Calculated properties

crystal; system; theory; remark; result
H-passivated InN(0001), except at the reaction site; "reaction NH3(g) + C2H5* → NH2* + C2H6(g) (exchange with a surface group; the molecule's H atom bonds to the surface group's C atom, and the rest of the molecule stays on the surface) at a surface In atom, 0.75 ML H coverage, H on an adjacent In, 1.30 nm² surface cell"; r2SCAN+rVV10; -; "Bader charge of the reacting C atom at the transition state -0.37 e; Bader charge of the reacting N atom at the transition state -1.21 e; Bader charge of the reacting H atom at the transition state 0.34 e"
4H-SiC(11-20) passivated with hydrogen except at the sites involved; reaction SiCl2(g) + CH3* → CH2(SiHCl2)* (insertion in a surface bond) at a surface Si atom, with H bound to one C next to the site, in a cell of 1.07 nm²; r2SCAN+rVV10; charges from the smooth valence density; "Bader charge on the reacting C atom in the transition state -1.03 e; Bader charge on the reacting H atom in the transition state -0.31 e; Bader charge on the reacting Si atom in the transition state 2.02 e"
bare Ni(111); etch step CH3Cl(g) → CH3 (on 3 Ni) + Cl (on 3 Ni) (CH3Cl breaking its C-Cl bond), 0.83 nm² cell; r2SCAN+rVV10; -; "Bader charge of the reacting C atom at the transition state -0.03 e; Bader charge of the reacting Cl atom at the transition state -0.43 e"